Computed values

## initially bare W(110), after adsorbing 4.7 Cl per nm², 0.85 nm² cell
rev-vdW-DF2//r2SCAN+rVV10 results
remark: r2SCAN+rVV10 missed its lab check on level shifts
work function: 4.51 eV
work function change relative to the unmodified surface: -0.49 eV

## adsorbed layer of C6H6 on Al-terminated Al3Ti(110), periodic surface cell of 1.4 square nanometres
rev-vdW-DF2 results
remark: the surface itself rearranges; at best metastable in rev-vdW-DF2; a forced packing, past saturation
work function for an areal density of 4.3 adsorbates per nm²: 4.43 eV
adsorbate Bader charge, averaged over the adlayer, at 4.3 adsorbates/nm²: -1.31 e

## PtAl in P213, free-standing 1.46 nm diameter [111] nanowire, 98 atoms per repeat, as Al49Pt49
RPBE on rescaled r2SCAN geometries results
remark: this method missed its lab check on elements' work functions
work function: 4.50 eV

## layer of Cl adatoms on the (110) surface of CoAl with mixed Al-Co termination, periodic surface cell of 0.91 square nanometres
rev-vdW-DF2 results
remark: the surface itself rearranges; at best metastable in rev-vdW-DF2; lies above a mixture of thinner and denser layers in rev-vdW-DF2
work function for an areal density of 12.1 adsorbates per nm²: 6.01 eV
adsorbate Bader charge, averaged over the adlayer, at 12.1 adsorbates/nm²: -0.70 e

## CH adsorbed on Ni/Si-terminated NiSi(111), periodic surface cell of 1.16 square nanometres
rev-vdW-DF2 results
remark: the surface itself rearranges
work function for an areal density of 6.9 adsorbates per nm²: 3.98 eV
adsorbate Bader charge, averaged over the adlayer, at 6.9 adsorbates/nm²: -1.71 e
work function for an areal density of 10.4 adsorbates per nm²: 3.97 eV
adsorbate Bader charge, averaged over the adlayer, at 10.4 adsorbates/nm²: -1.70 e
work function for an areal density of 11.2 adsorbates per nm²: 4.04 eV
adsorbate Bader charge, averaged over the adlayer, at 11.2 adsorbates/nm²: -1.67 e

## (2×2)-O/Ru(0001) with 1/4 ML of O at hcp sites, full inhibitor layer of aniline (bound by aniline → C6H6N* + ½ H2), A = 1.76 nm², θ = 4.0 molecules nm⁻²
r2SCAN+rVV10 results
remark: some protons have moved
work function: 3.37 eV

## C5H5 adsorbate layer on the cobalt (0001) surface, periodic surface cell of 0.85 square nanometres
rev-vdW-DF2 results
remark: a forced packing, past saturation
work function for an areal density of 4.7 adsorbates per nm²: 4.15 eV
adsorbate Bader charge, averaged over the adlayer, at 4.7 adsorbates/nm²: -0.49 e

## cubic cobalt disilicide (CoSi2) in Fm-3m, #225, freestanding 0.82-nm-thick (111)-oriented thin film, 8 atomic planes thick, silicon outermost on each side, initially 1.53 Å from the silicon plane beneath
RPBE on rescaled r2SCAN geometries results
remark: this method missed its lab check on elements' work functions
work function: 5.52 eV

## B adlayer on the Pt(111) surface, periodic surface cell of 1.29 square nanometres
rev-vdW-DF2 results
remark: the surface itself rearranges; lies above a mixture of thinner and denser layers in rev-vdW-DF2; may be far too high, as forms that rebuild the surface were set aside
work function for an areal density of 11.7 adsorbates per nm²: 5.45 eV
adsorbate Bader charge, averaged over the adlayer, at 11.7 adsorbates/nm²: 0.46 e
work function for an areal density of 16.3 adsorbates per nm²: 5.36 eV
adsorbate Bader charge, averaged over the adlayer, at 16.3 adsorbates/nm²: 0.34 e

## an adlayer of SiCl on Si-terminated IrSi(011) (axes b < a < c), 1.57 nm² cell
rev-vdW-DF2 results
remark: the surface itself rearranges; at best metastable in rev-vdW-DF2
work function for an areal density of 10.8 adsorbates per nm²: 5.43 eV
adsorbate Bader charge, averaged over the adlayer, at 10.8 adsorbates/nm²: 0.24 e

## one Ti atom on free-standing pristine graphene, at 4% biaxial tension, where it lands, in a periodic sheet of 72 atoms
r2SCAN+rVV10 results
work function of the face carrying the atom: 3.21 eV

## Rh in Fm-3m, free-standing 0.81 nm diameter [110] nanowire, 10 atoms per repeat
DFT (r2SCAN) results
remark: this method missed its lab check on elements' work functions; magnetic here, unlike the bulk, perhaps spuriously
work function: 4.67 eV

## initially unpassivated iridium (100) surface with hydrogen adsorbed to an areal density of 27.2 atoms/nm², in-plane supercell area: 1.18 nm2
r2SCAN+rVV10 results
remark: this method missed its lab check on level shifts
work function: 4.51 eV
work function change relative to the unmodified surface: -1.22 eV

## cubic nickel monoaluminide (NiAl) in Pm-3m, #221, freestanding [100]-oriented nanowire, 0.79 nm in diameter,, 12 atoms/cell, cell formula Al6Ni6
DFT (r2SCAN) results
remark: this method missed its lab check on elements' work functions; magnetic here, unlike the bulk, perhaps spuriously
work function: 4.38 eV

## Cd adatom on suspended graphene containing a divacancy (DV), as adsorbed, periodic sheet model with 70 atoms
r2SCAN+rVV10 results
work function of the face carrying the atom: 4.50 eV

## cubic molybdenum (Mo) in Im-3m, #229, freestanding 2.23-nm-thick (110)-oriented thin film, number of atomic layers N = 10
PBEsol on rescaled r2SCAN geometries results
remark: this method missed its lab check on elements' work functions
work function: 4.66 eV

## cubic aluminum (Al) in Fm-3m, #225, freestanding 1.15-nm-thick (111)-oriented thin film, 5-atomic-layer slab, ordered H adsorption on the top side at a coverage of 7.3 × 10¹⁴ atoms/cm²
RPBE on rescaled r2SCAN geometries results
remark: this method missed its lab check on elements' work functions
work function Φ averaged over both faces: 3.92 eV

## an adlayer of N(CH3)2 on N/Ti-terminated TiN(100), 1.07 nm² cell
rev-vdW-DF2 results
work function for an areal density of 0.9 adsorbates per nm²: 3.22 eV
adsorbate Bader charge, averaged over the adlayer, at 0.9 adsorbates/nm²: -0.51 e
work function for an areal density of 1.9 adsorbates per nm²: 3.26 eV
adsorbate Bader charge, averaged over the adlayer, at 1.9 adsorbates/nm²: -0.50 e
work function for an areal density of 2.8 adsorbates per nm²: 3.29 eV
adsorbate Bader charge, averaged over the adlayer, at 2.8 adsorbates/nm²: -0.49 e

## an adlayer of atomic I on Si-terminated NbSi2(10-12), 1.53 nm² cell
rev-vdW-DF2 results
remark: the surface itself rearranges; at best metastable in rev-vdW-DF2
work function for an areal density of 8.5 adsorbates per nm²: 5.15 eV
adsorbate Bader charge, averaged over the adlayer, at 8.5 adsorbates/nm²: -0.34 e

## epitaxial Zr strained to the in-plane lattice of Mo(100), 2 atomic layers
r2SCAN+rVV10 results
remark: the slab's magnetism may be an artefact
work function: 4.13 eV
nearest-neighbor distance from the first layer to substrate Mo: 2.90 Å
Bader charge q per atom, first atomic layer: 0.81 e
magnitude of the topmost atomic layer's Hirshfeld magnetic moment per atom (spin only): 0.59 μ_B
top-layer d-band center, εd − EF: 1.61 eV

## epitaxial W strained to the in-plane lattice of Pt(111), 2 atomic layers
r2SCAN+rVV10 results
remark: the slab's magnetism may be an artefact
work function: 5.34 eV
nearest-neighbor distance from the first layer to substrate Pt: 2.70 Å
Bader charge q per atom, first atomic layer: 0.45 e
magnitude of the topmost atomic layer's Hirshfeld magnetic moment per atom (spin only): 0.00 μ_B
top-layer d-band center, εd − EF: 0.22 eV

## initially bare cubic TaN(100), after adsorbing 20.8 O per nm², 0.77 nm² cell
r2SCAN+rVV10 results
remark: a rebuilt layer, which a real surface needn't reach; r2SCAN+rVV10's magnetism here may be an artefact; the slab may be too thin; the starting surface has a lower form
work function: 4.33 eV
work function change relative to the unmodified surface: 1.20 eV

## adlayer of atomic Ti on Si/Ti-terminated C54-TiSi2(131) (axes a < b < c), periodic surface cell of 1.11 square nanometres
rev-vdW-DF2 results
remark: lies above a mixture of thinner and denser layers in rev-vdW-DF2; the program warned about an electronic state
work function for an areal density of 10.9 adsorbates per nm²: 3.87 eV
adsorbate Bader charge, averaged over the adlayer, at 10.9 adsorbates/nm²: 0.38 e
work function for an areal density of 12.7 adsorbates per nm²: 4.00 eV
adsorbate Bader charge, averaged over the adlayer, at 12.7 adsorbates/nm²: 0.36 e

## NO adlayer on the Si-terminated MoSi2(112) surface (tetragonal phase), periodic surface cell of 1.24 square nanometres
rev-vdW-DF2 results
remark: the surface itself rearranges; at best metastable in rev-vdW-DF2; lies above a mixture of thinner and denser layers in rev-vdW-DF2
work function for an areal density of 8.1 adsorbates per nm²: 6.22 eV
adsorbate Bader charge, averaged over the adlayer, at 8.1 adsorbates/nm²: -2.15 e

## epitaxial Re strained to the in-plane lattice of Au(111), 2 atomic layers
r2SCAN+rVV10 results
work function: 4.85 eV
nearest-neighbor distance from the first layer to substrate Au: 2.82 Å
Bader charge q per atom, first atomic layer: 0.27 e
magnitude of the topmost atomic layer's Hirshfeld magnetic moment per atom (spin only): 0.00 μ_B
top-layer d-band center, εd − EF: -0.36 eV

## an adlayer of CH3CH(CH3)O on Si/Ti-terminated Ti5Si3(0001), 1.44 nm² cell
rev-vdW-DF2 results
work function for an areal density of 2.1 adsorbates per nm²: 2.92 eV

## single ruthenium atom on free-standing graphene with a V6 hexavacancy (one ring), as adsorbed, periodic sheet model with 66 atoms
r2SCAN+rVV10 results
work function of the face carrying the atom: 4.78 eV

## cubic scandium trialuminide (Al3Sc) in Pm-3m, #221, freestanding 0.47-nm-thick (111)-oriented thin film, number of atomic layers N = 2
PBEsol on rescaled r2SCAN geometries results
remark: this method missed its lab check on elements' work functions
work function: 4.10 eV

## epitaxial Nb strained to the in-plane lattice of Al(111), 3 atomic layers
r2SCAN+rVV10 results
work function: 4.93 eV
nearest-neighbor distance from the first layer to substrate Al: 2.85 Å
magnitude of the topmost atomic layer's Hirshfeld magnetic moment per atom (spin only): 0.00 μ_B
top-layer d-band center, εd − EF: 0.86 eV

## layer of surface-bound SiH3 on (021)-oriented ZrSi2 with silicon termination (unit cell with c < a < b), periodic surface cell of 0.92 square nanometres
rev-vdW-DF2 results
work function for an areal density of 4.4 adsorbates per nm²: 4.23 eV
adsorbate Bader charge, averaged over the adlayer, at 4.4 adsorbates/nm²: -0.19 e
work function for an areal density of 5.5 adsorbates per nm²: 4.16 eV
adsorbate Bader charge, averaged over the adlayer, at 5.5 adsorbates/nm²: -0.21 e
work function for an areal density of 6.6 adsorbates per nm²: 4.03 eV
adsorbate Bader charge, averaged over the adlayer, at 6.6 adsorbates/nm²: -0.24 e

## adsorbed layer of C6H6 on Si-terminated Mo3Si(110), periodic surface cell of 2.03 square nanometres
rev-vdW-DF2 results
work function for an areal density of 3.4 adsorbates per nm²: 3.89 eV
adsorbate Bader charge, averaged over the adlayer, at 3.4 adsorbates/nm²: -0.20 e

## F/γ-TiAl(110) (Al-terminated), periodic surface cell of 1.37 square nanometres
rev-vdW-DF2 results
remark: the surface itself rearranges; lies above a mixture of thinner and denser layers in rev-vdW-DF2
work function for an areal density of 6.6 adsorbates per nm²: 4.82 eV
adsorbate Bader charge, averaged over the adlayer, at 6.6 adsorbates/nm²: -0.93 e
work function for an areal density of 8.8 adsorbates per nm²: 4.75 eV
adsorbate Bader charge, averaged over the adlayer, at 8.8 adsorbates/nm²: -0.92 e
work function for an areal density of 13.1 adsorbates per nm²: 4.66 eV
adsorbate Bader charge, averaged over the adlayer, at 13.1 adsorbates/nm²: -0.92 e